rev-vdW-DF2 run on W2SeTe3 [Pm], As substituting for Te (site 1 of 6), 1 in 12 finished: density of states within about 0.4 eV of the Fermi level = 0.315 states/eV per atom
PBEsol+D3(BJ)-ATM run on RuRh3 [Pm-3m] finished: density of states within about 0.4 eV of the Fermi level = 1.187 states/eV per atom, shear modulus (Hill average) = 201.8 GPa, Young's modulus (Hill average) = 502.4 GPa, energy of mixing from Ru and Rh in the Fm-3m structure = 5.720 meV/atom, Poisson's ratio (Hill average) = 0.244, longitudinal speed of sound in a polycrystal = 6.810 km/s
PBEsol run on Ga3N2As [P3m1], S_N defect (site 1 of 2), 1 of 8 replaced finished: density of states within about 0.4 eV of the Fermi level = 0.156 states/eV per atom
revTPSS run on PbSi3 [R3m], P_Si defect (next to 3 Pb and 1 Si), 1 of 21 replaced (remark: doubtful) finished: density of states within about 0.4 eV of the Fermi level = 0.185 states/eV per atom
PBEsol run on Fe3CoPtNi [P4mm] finished: density of states within about 0.4 eV of the Fermi level = 0.964 states/eV per atom, spin polarisation near the Fermi level = -51.91 %, largest spin moment on one atom = 2.758 μB
LDA run on Hf2SSe2Te [P3m1], neutral S_Se defect (site 1 of 2), 24-site supercell (remark: doubtful) finished: density of states within about 0.4 eV of the Fermi level = 0.167 states/eV per atom
PBEsol run on HfZrMo4 [F-43m], Ta_Zr defect, 1 of 4 replaced finished: density of states within about 0.4 eV of the Fermi level = 0.589 states/eV per atom
LDA run on HfRh3 [Pm-3m] finished: density of states within about 0.4 eV of the Fermi level = 0.927 states/eV per atom
vdW-DF-cx run on GeSi2C2Sn [P3m1] finished: density of states within about 0.4 eV of the Fermi level = 0.112 states/eV per atom
WC run on CrMoN2 [P3m1] (remark: doubtful) finished: density of states within about 0.4 eV of the Fermi level = 0.585 states/eV per atom
PBE run on PbHg2Sn2S5 [I4/mmm] finished: density of states within about 0.4 eV of the Fermi level = 0.170 states/eV per atom
PBEsol run on Heusler Ru2FeSn, neutral Fe_Sn defect, 32-site supercell finished: density of states within about 0.4 eV of the Fermi level = 0.819 states/eV per atom, spin polarisation near the Fermi level = 29.02 %, net spin moment of the cell = 35.77 μB, largest spin moment on one atom = 3.014 μB
r2SCAN run on NbVN2 [Pmm2], Sb_Nb defect, 12.5% Sb substitution (remark: doubtful: the average over energy may be far from the value at the Fermi level itself, and can even change the other way) finished: density of states within about 0.4 eV of the Fermi level = 0.140 states/eV per atom
LDA run on Hf3CN2 [P-3m1], Zr_Hf defect (next to 6 N), +0.8% (0001) biaxial strain ({111} of the parent cubic lattice), 16.7% Zr-doped finished: density of states within about 0.4 eV of the Fermi level = 0.276 states/eV per atom
r2SCAN run on Ge7C [P-43m], neutral Cu interstitial, 32-atom cell (remark: doubtful) finished: density of states within about 0.4 eV of the Fermi level = 0.153 states/eV per atom
r2SCAN run on LaIr3Ge2 [P6/mmm] finished: density of states within about 0.4 eV of the Fermi level = 0.314 states/eV per atom
LDA run on Ba2CaPbNb4O12 [Fmmm], neutral Vac_Nb defect, 40-site supercell finished: density of states within about 0.4 eV of the Fermi level = 0.157 states/eV per atom
PBE run on Hf4CN3 [Pm-3m] finished: density of states within about 0.4 eV of the Fermi level = 0.263 states/eV per atom, energy of mixing from HfN and HfC in the Fm-3m structure = -48.03 meV/atom
PBEsol run on hexagonal diamond Sn [P6_3/mmc] finished: density of states within about 0.4 eV of the Fermi level = 0.108 states/eV per atom
LDA run on Si2CGe [P-4m2], Sb_Ge defect, 1 of 8 replaced finished: density of states within about 0.4 eV of the Fermi level = 0.155 states/eV per atom
PBEsol run on Nb3CN2 [I4/mmm], Ta_Nb defect (next to 1 C and 5 N), 16.7% Ta substitution (remark: doubtful) finished: density of states within about 0.4 eV of the Fermi level = 0.462 states/eV per atom
PBEsol run on NiFe [P-6m2], neutral Fe vacancy, 36-atom cell finished: density of states within about 0.4 eV of the Fermi level = 1.079 states/eV per atom, spin polarisation near the Fermi level = -39.18 %, net spin moment of the cell = 54.2 μB, largest spin moment on one atom = 2.539 μB
vdW-DF2 run on CuZnO2 [P3m1] finished: density of states within about 0.4 eV of the Fermi level = 0.688 states/eV per atom
PBEsol run on PtGa2 [I4/mmm], Zn_Ga defect, doped with 6.25% zinc and biaxially strained by -0.8% in the (001) plane finished: density of states within about 0.4 eV of the Fermi level = 0.376 states/eV per atom